## monoclinic zirconia, Se substituting for O, O site, CN = 3 (Zr), d$_{avg}$ = 2.09 Å, M = 0 μB (q = 0), 1 μB (q = -1)
HISS results
mass-weighted displacement ΔQ between charge states 0 and -1: 1.82 amu^½ Å
max. atomic displacement, 0/-1: 0.18 Å

## 4H-silicon carbide, complex formed by Cl substituting for C and a Si vacancy, C_h–Si_k site pair, total magnetization 1 μ_B (q = 0) and 0 μ_B (q = -1)
DFT (r2SCAN) results
mass-weighted displacement ΔQ between charge states 0 and -1: 0.75 amu^½ Å
max. atomic displacement, 0/-1: 0.07 Å

## wurtzite GaN (space group P63mc), Sc on Ga's site next to interstitial N, net spin 2 μB at charge +1 and 1 μB at charge 0
hybrid DFT (HSE06) results
mass-weighted displacement ΔQ between charge states +1 and 0: 2.70 amu^½ Å
max. atomic displacement, +1/0: 0.26 Å